Simulation summary

Sr-Pt-Ga compound SrPtGa3 (space group No. 107), (100) surface, 13.1 Å slab
functional: r2SCAN+SOC
work function: 3.80 eV

Ti6CBi2 (space group I4/mmm), (101) surface, 9.7 Å film
functional: WC
electronic DOS in a window of about ±0.2 eV centered on the Fermi energy: 1.226 states/eV per atom

La-Ta-Ir compound LaTa2Ir2 (space group No. 139), Ir_Ta^{0}, simulation box of 25 atoms
functional: HSE06
electronic DOS in a window of about ±0.4 eV centered on the Fermi energy: 0.542 states/eV per atom

Mg3H4Si2O9 (space group No. 157), 2D form, 1-layer-thick film
functional: r2SCAN+rVV10
remark: doubtful
CBM depth below vacuum: 0.55 eV

Mg5Sb (magnesium antimonide) (space group No. 65)
functional: PBEsol
electronic DOS in a window of about ±0.2 eV centered on the Fermi energy: 0.411 states/eV per atom

ordered Hg0.5Zn0.5S (space group No. 8)
functional: Stillinger-Weber (force field)
Hill-averaged shear modulus GH: 23.67 GPa
Young's modulus (Voigt–Reuss–Hill average): 64.30 GPa
Poisson's ratio from the Hill-averaged bulk and shear moduli: 0.359
longitudinal acoustic velocity (polycrystalline average): 4.182 km s⁻¹
polycrystalline transverse sound velocity: 1.964 km s⁻¹
Debye temperature from elastic wave velocities: 233.7 K

In-Ga compound InGa2 (space group No. 227), Sn_Ga, 1 of 16 replaced
functional: optB88-vdW
remark: doubtful
electronic DOS in a window of about ±0.4 eV centered on the Fermi energy: 0.437 states/eV per atom

Mg2Zn4S5Se (space group No. 1)
functional: r2SCAN
hole eff. mass (directional harmonic avg.): 0.530 m_e
energy relative to the composition-weighted average of Zn6S5Se and Mg6S5Se in their R3 forms: 5.930 meV per atom